Simulation summary

ordered Mg$_{0.5}$Zn$_{0.25}$Hg$_{0.25}$S$_{0.25}$Te$_{0.75}$ [Pmm2] was studied in GLLB-SC, where its electron band mass equals 0.15 m₀.

ordered Cd$_{0.8}$Hg$_{0.2}$S [I$\bar{4}$] was studied in GGA-PBE, where its V/N equals 26.6 Å³/atom.

beta-LiAl [Fd-3m] was studied in GGA-PBEsol, where its V/N equals 16.0 Å³/atom.

ordered W$_{0.5}$Mo$_{0.5}$N [P3m1] (biaxially strained by +0.75% in the (0001) plane) was studied in LDA, where its N(E) within ~0.4 eV of E$_F$ equals 0.378 states/eV per atom and its direction-averaged in-plane stress σ$_{ip}$ (positive for tension) equals 4.927 GPa.

Be$_2$LiSiGe [P4/nmm] (biaxially strained by -1.5% in the (001) plane) was studied in LDA, where its V/N equals 13.2 Å³/atom.

GaCdGeH [P3m1] was studied in GGA-PBE, where its N(E) within ~0.2 eV of E$_F$ equals 0.251 states/eV per atom and its Fermi-surface average of v$_F$ equals 9.284 10⁵ m/s.

Within rev-vdW-DF2, Mo$_2$BiTlO$_6$ [Pmm2] is found to have a N(E) within ~0.2 eV of E$_F$ of 0.333 states/eV per atom.

CaSr$_2$O$_3$ [P$\bar{3}$m1] was studied in rigid-ion Morse (force field) (remark: without LO-TO splitting), where its highest optical phonon frequency at Γ equals 506 1/cm.

Within r²SCAN, HfTiN2 [P-6m2] is found to have a N(E) within ~0.2 eV of E$_F$ of 0.271 states/eV per atom and a Fermi-surface average of v$_F$ of 4.080 10⁵ m/s.

Within GGA-PBEsol, Re3MoO12 [P4/mmm] is found to have a V/N of 13.2 Å³/atom.

Within GGA-PBE, an atomically thin sheet of WTaSe$_4$ (uniaxial strain of +1.2% parallel to the shortest primitive vector) is found to have a unit cell dimension a of 3.444 Å, a unit-cell parameter b of 5.881 Å, an average nearest-neighbor distance of 2.567 Å, a distance between the outermost atomic planes of 3.382 Å, a d$_{min}$(Ta–first shell) of 2.593 Å and a maximum first-shell bond length around tantalum of 2.610 Å.

Within vdW-DF-cx, W$_3$NbO$_8$ [Cmmm] (uniaxial strain ∥ [001]: +1.5%) (remark: doubtful: the cells may differ in a second way, such as a distortion that only some of them made, so their differences needn't come from the stated change) is found to have a N(E) within ~0.4 eV of E$_F$ of 0.383 states/eV per atom.

Within GGA-PBE, Cd6S5Se [P3m1] is found to have a m$_h$* (harmonic average over directions) of 0.384 m₀, a G$_{VRH}$ of 16.85 GPa, a Young's modulus E in the Hill approximation of 45.78 GPa, an elastic constant C$_{11}$ of 78.82 GPa and an elastic constant C$_{12}$ of 46.00 GPa.

ordered Ge$_{0.5625}$Si$_{0.4375}$ [P3m1] (biaxially strained by +0.5% in the (10$\bar{1}$0) plane) was studied in MACE-MPA-0 (machine-learned potential), where its V/N equals 22.2 Å³/atom.

NiPdPt$_2$Co$_2$ [C2/m] was studied in PW91 (remark: doubtful: it includes the strain energy of another functional's geometry), where its ΔH$_f$ equals -0.04 eV per atom.

Within GGA-PBE, diaspore-type HScO$_2$ is found to have an elastic-constant Debye temperature T$_D$ of 648.6 K.

Within GGA-PBE, TiV2NbO8 [Pmmm] (+0.8% uniaxial strain along [100]) is found to have a net spin moment of 0.24 Bohr magnetons per atom.

CdPbS$_2$ [R3m] was studied in SevenNet-l3i5 (machine-learned potential), where its ΔH$_f$ equals -0.49 eV per atom.

TiVCSn [P3m1] (on the lattice of GaVCSn) was studied in revPBE, where its calculated band gap equals 0.00 eV.

NbTaN [P4/nmm] (uniaxial strain ∥ [110]: -1.6%) was studied in SevenNet-0 (machine-learned potential) (remark: doubtful: it relaxed to a cell whose proportions differ from the given one's by over 8%), where its strain energy equals 1.769 meV/atom and its uniaxial stress (tension positive) equals -2.624 GPa.

Within GGA-PBE, Al$_3$Fe$_2$Ru$_2$C$_2$ [P4/mmm] is found to have a net spin moment of 0.13 Bohr magnetons per atom.

PbGe3Se2Te2 [C2/m] was studied in r²SCAN, where its calculated band gap equals 0.43 eV.

Fe3Co2Pt [P-3m1] was studied in vdW-DF2, where its net spin moment equals 2.09 Bohr magnetons per atom.

Within PET-OMat-S (machine-learned potential), TaSi$_4$C$_5$ [R3m] is found to have an elastic constant C$_{44}$ of 63.58 GPa.